Pt2Si in P-62m, Ge substituting for Si (site 1 of 2), 5.56% Ge
functional: HISS
density of states within about 0.4 eV of the Fermi energy: 0.143 states/eV per atom

BaAg2Sn2 in I4/mmm
functional: rev-vdW-DF2
density of states within about 0.4 eV of the Fermi energy: 0.395 states/eV per atom

nickel aluminum germanide Ni4AlGe in Pmc2_1
functional: TM
density of states within about 0.4 eV of the Fermi energy: 0.536 states/eV per atom

iron palladium antimonide FePdSb4 in P2_1/c
functional: TASK
density of states within about 0.4 eV of the Fermi energy: 0.529 states/eV per atom

MgY3Sc3Se8 in R-3m, neutral C interstitial, 30-atom cell
functional: r²SCAN
density of states within about 0.4 eV of the Fermi energy: 0.290 states/eV per atom

Sc3SiC in Pm-3m, neutral Sc vacancy, 40-atom cell
functional: HISS
density of states within about 0.4 eV of the Fermi energy: 0.296 states/eV per atom

zirconium molybdenum boride Zr2MoB6 in P6/mmm, neutral missing zirconium atom (VZr), 27-atom cell
functional: LAK
density of states within about 0.4 eV of the Fermi energy: 0.274 states/eV per atom

Po3Se in Im-3m
functional: r²SCAN+SOC
density of states within about 0.4 eV of the Fermi energy: 0.581 states/eV per atom